MoSi2-type AlAu2
functional: DFT (LDA)
remark: doubtful: it includes the strain energy of another functional's geometry
ΔEf: -0.4 eV/atom
experiment: AlAu2 (γ): formation enthalpy = -104.7 kJ/mol

GaRh2Sc4 (space group R-3m)
functional: DFT (r2SCAN)
ΔEf: -0.8 eV/atom

Hf4Se5Te3 (space group Pm), 2D form, 1 layer thick
functional: rVV10
ΔEf: -1.0 eV/atom

In4TeS3 (space group Pm)
functional: DFT (LDA)
remark: doubtful: it includes the strain energy of another functional's geometry
ΔEf: -0.5 eV/atom